Computed values

amorphous SiO$_2$ bearing 4.1 OH groups per square nanometer, adsorbed product of the step O-H* + O-POCl2* → (O)2POCl* + HCl (earlier: POCl3 binds at O-H and loses Cl as HCl), coverage 0.69 per nm² by r2SCAN on r2SCAN+rVV10 geometries (remark: one small patch, and a learned potential made the glass; the surface is metastable, as it has a lower form; the product may have lower forms) => change in vacuum level on adsorption (after minus before) 0.19 eV